First-principles data

When Ge1 N1 Zr3 (No. 63) (spin-orbit: if heavy) is calculated with DFT (r2SCAN), the electrical resistivity due to phonon scattering at 300 K along the least resistive direction is 19.95 μΩ cm, the electrical resistivity anisotropy ratio (max/min) is 4.03, the phonon-limited resistivity at 77 K from the Ziman formula (r2SCAN, including any spin-orbit correction) is 4.18 μΩ cm, the phonon-limited TCR at 300 K (r2SCAN, including any SOC correction) is 0.393 % per K, the Drude momentum relaxation time of electrons at 300 K in r2SCAN, with any spin-orbit coupling correction included is 12.6 fs and the ω_p (r2SCAN + SOC correction, if any) is 3.25 eV.
When Ag1 Al4 Na2 Si2 (No. 129) (spin-orbit: if heavy) is calculated with DFT (r2SCAN), the electrical resistivity due to phonon scattering at 300 K along the least resistive direction is 16.90 μΩ cm, the electrical resistivity anisotropy ratio (max/min) is 306.17, the phonon-limited resistivity at 77 K from the Ziman formula (r2SCAN, including any spin-orbit correction) is 3.51 μΩ cm, the phonon-limited TCR at 300 K (r2SCAN, including any SOC correction) is 0.380 % per K, the Drude momentum relaxation time of electrons at 300 K in r2SCAN, with any spin-orbit coupling correction included is 19.0 fs and the ω_p (r2SCAN + SOC correction, if any) is 3.19 eV.
When B4 Mn2 Ti1 (No. 71) is calculated with DFT (PBEsol), the electrical resistivity due to phonon scattering at 300 K along the least resistive direction is 14.73 μΩ cm, the average phonon-limited current spin polarization is 25 %, the absolute value of the average spin polarisation of the phonon-limited current is 25 % and the phonon-limited current spin polarization P, maximized over direction is 40 %.
When C5 S7 Sc12 (No. 12) is calculated with DFT (PBEsol), the electrical resistivity due to phonon scattering at 300 K along the least resistive direction is 19.14 μΩ cm, the electrical resistivity anisotropy ratio (max/min) is 2.03, the ρ_ph(77 K) from Ziman's resistivity formula is 1.52 μΩ cm, the temperature coefficient of the phonon-limited resistivity at 300 K is 0.452 % per K, the Drude relaxation time at 300 K is 22.6 fs and the unscreened plasma energy ħω_p calculated with the PBEsol functional is 3.06 eV.